Within HSE06 ΔSCF on r²SCAN+rVV10 geometries, a C atom (in C6H20HfLaN3O2; bonded to 3 H and N; one of 5 alike) of the adsorbed product of the step La-O-H* + Hf(NMe2)4 → La-O-Hf(NMe2)3* + HNMe2 (earlier: LaCp3 binds at O-H and loses Cp as CpH, then H2O replaces the grafted group's Cp with OH, releasing CpH (twice)) on α-cristobalite SiO₂(101) slab with single (Q3) silanols at a coverage of 4.9 nm⁻² (adsorbed at an areal density of 0.61/nm²) (remark: not checked against measurements; the product may have lower forms) is found to have a core-level C 1s binding-energy shift relative to C bonded to 3 H and N in gaseous Hf(NMe2)4, a mean over 8 such atoms of 0.21 eV. A C atom (bonded to 3 H and C; one of 6 alike) of intact adsorbed Mo(NtBu)2(NMe2)2 on HfO₂(-111) (monoclinic, hydroxylated, 2.3 terminal OH nm⁻² + 2.3 bridging OH nm⁻²) (adsorbed at an areal density of 0.57/nm²) was studied in r²SCAN ΔSCF on r²SCAN+rVV10 geometries (remark: not checked against measurements), where its core-level C 1s binding-energy shift (relative to C bonded to 3 H and C in gaseous Mo(NtBu)2(NMe2)2) equals -0.09 eV, its initial-state part of the C 1s shift (relative to C bonded to 3 H and C in gaseous Mo(NtBu)2(NMe2)2) equals 0.69 eV and its final-state (screening) part of the C 1s shift (relative to C bonded to 3 H and C in gaseous Mo(NtBu)2(NMe2)2) equals -0.78 eV. A C atom (in C2H5Al; bonded to 2 H and Al) of the adsorbed product of the step O-AlMe2* + O → O-AlMe(CH2)* + OH (earlier: AlMe3 monomer binds at O-H and loses Me as CH4) on hydroxylated α-Al₂O₃(0001) slab carrying 15.3 bridging OH groups per square nanometer of surface (adsorbed at an areal density of 0.73/nm²) was studied in r²SCAN ΔSCF on r²SCAN+rVV10 geometries (remark: not checked against measurements; the product may have lower forms; less sure, as electrons probably drifted into a level that the hole pulls down; about the mean of a spin-split line), where its chemical shift of the carbon 1s binding energy relative to carbon bound to 3 H and Al in vapour-phase trimethylaluminium equals -1.45 eV and its C 1s core-level shift, final-state (screening) term, referenced to C bound to 3 H and Al in gaseous Al(CH3)3 equals -1.07 eV. A C atom (in C9H24N3Zr; bonded to 2 H, N and C; one of 3 alike) of the adsorbed product of the step O-H* + Zr(NEtMe)4 → O-Zr(NEtMe)3* + HNEtMe on hydroxylated monoclinic ZrO2(001), with 7.5 bridging OH per nm² (coverage 0.93 per nm²) was studied in r²SCAN ΔSCF on r²SCAN+rVV10 geometries (remark: not checked against measurements; the product may have lower forms), where its C 1s core-electron binding-energy shift referenced to the C with 2 H, N and C neighbours in gas-phase TEMAZr equals -0.33 eV, its initial-state part of the C 1s shift (relative to C bonded to 2 H, N and C in gaseous Zr(NEtMe)4) equals 0.72 eV and its final-state (screening) part of the C 1s shift (relative to C bonded to 2 H, N and C in gaseous Zr(NEtMe)4) equals -1.05 eV. Within PBEsol ΔSCF on r²SCAN+rVV10 geometries, a C atom (bonded to O and Mo, and to O of the surface) of intact adsorbed Mo(CO)6 on (0001)-oriented wurtzite-phase ZnO, surface-hydroxylated to 5.6 bridging OH groups/nm² (adsorbed at an areal density of 0.92/nm²) (remark: not checked against measurements; the slab has an unscreened polarization field; a bond of the surface opens; less sure, as electrons probably drifted into a level that the hole pulls down) is found to have a C 1s CLS relative to the C bonded to O and Mo in gas-phase molybdenum hexacarbonyl of -3.62 eV. Within r²SCAN ΔSCF on HSE06 geometries, a C atom (bonded to 4 Si at 1.80 to 1.91 Å; 1.8 Å from the defect's centre; 0.3 Å into the 4H-SiC from the interface) at a Si dangling bond (backed by three C) (charge +1; 0.6 Å into the 4H-SiC from the interface) in a stack of SiO₂-covered 4H-SiC(1-100) (remark: atoms' shifts narrowly missed their lab check; one small model of the interface) is found to have a change in the same atom's C 1s binding energy on introducing the defect of 1.02 eV. Within r²SCAN ΔSCF on r²SCAN+rVV10 geometries, a C atom (in C4F3; bonded to F and C, and to O of the surface; C-F 1.33 Å, C-C 1.46 Å, C-surface O 1.21 Å) of reacted hexafluorobutadiene (split into 3 × F (on La) and C4F3 (on La and O)) on bare hexagonal La2O3(0001) (coverage 0.83 per nm²) (remark: not checked against measurements; other products may be lower; a little less sure, as it converged slowly) is found to have a C 1s core-level shift (CLS) from the line of C with bonds to 2 F and to C in gas-phase C₄F₆ of -1.88 eV and a final-state contribution to the C 1s core-level shift relative to C bonded to 2 F and C in gas-phase C₄F₆ of -1.63 eV. Within r²SCAN ΔSCF on r²SCAN+rVV10 geometries, a C atom (bonded to 3 H and C; one of 2 alike) of intact adsorbed HNEt2 on O-covered Ir(111) (0.25 ML, fcc sites, 2×2) (adsorbed at an areal density of 0.98/nm²) (remark: not checked against measurements) is found to have a core-level C 1s binding-energy shift (relative to C bonded to 3 H and C in gaseous HNEt2, after adding the adsorbate-free surface's work function) of -0.44 eV, an initial-state part of the C 1s shift (relative to C bonded to 3 H and C in gaseous HNEt2, after adding the adsorbate-free surface's work function) of 1.39 eV and a final-state (screening) part of the C 1s shift (relative to C bonded to 3 H and C in gaseous HNEt2, after adding the adsorbate-free surface's work function) of -1.83 eV. A C atom (in C8H25HfN4; bonded to 3 H and N; one of 8 alike) of reacted Hf(NMe2)4 (split into C6H18HfN3 (on O) and C2H7N (with H from the slab, with no bond to the surface)) on AlN(10-10) with 1 ML of OH on Al and 1 ML of H on N (1 ML = one per top-layer atom of that element) (adsorbed at an areal density of 1.08/nm²) was studied in PBEsol ΔSCF on r²SCAN+rVV10 geometries (remark: not checked against measurements; the surface is metastable, as it has a lower form; other products may be lower), where its core-level C 1s binding-energy shift relative to C bonded to 3 H and N in gaseous Hf(NMe2)4, a mean over 8 such atoms equals -1.05 eV. Within HSE06 ΔSCF on r²SCAN+rVV10 geometries, a C atom (in CH3; bonded to 3 H, and to Si of the surface) of reacted Pt(MeCp)Me3 (split into C9H15Pt (on N and Si) and H (on N)) on beta-Si₃N₄ (0001) (clean surface) (adsorbed at an areal density of 0.67/nm²) (remark: not checked against measurements; the surface is metastable, as it has a lower form; other products may be lower) is found to have a core-level C 1s binding-energy shift (relative to C bonded to 3 H and Pt in gaseous Pt(MeCp)Me3) of 0.75 eV.